Formula, System, Method, Remark, Result
amorphous oxide of In and Ga in the atomic ratio 3:1, "O atom (neighbours In at 2.07 Å (which has 6 O), In at 2.09 Å (6 O), In at 2.19 Å (6 O)), defect-free, quenched sample 8, 1 eV broadening, energy scale calibrated to ZnO's measured peak", LAK with a full core hole on r2SCAN geometries, not checked against measurements; a learned potential made the glass, O K-edge XAS peak cross-section (1st of 4 peaks) 0.80 Mb; cross section at the 2nd of 4 maxima in the O K-edge NEXAFS 0.72 Mb; oxygen K-edge X-ray absorption cross section at peak 3 of 4 0.40 Mb; O K-edge absorption cross section at the 4th of 4 peaks 0.41 Mb
amorphous oxide of In and Zn in the atomic ratio 2:1, "O atom (neighbours Zn at 1.93 Å (which has 4 O), Zn at 2.07 Å (3 O), In at 2.16 Å (6 O), In at 2.41 Å (6 O); 3.54 Å from the defect) at an O vacancy (charge 0; the missing O was bonded to 1 In and 2 Zn; nearest metals Zn at 1.7 Å, In at 1.8 Å, Zn at 2.4 Å, In at 3.5 Å and In at 3.5 Å), 1 eV broadening, energy scale calibrated to ZnO's measured peak", r2SCAN with half a core hole, not checked against measurements; a learned potential made the glass; includes a lasting rearrangement of the glass, O K-edge XAS peak cross-section (1st of 2 peaks) 1.33 Mb; cross section at the 2nd of 2 maxima in the O K-edge NEXAFS 0.60 Mb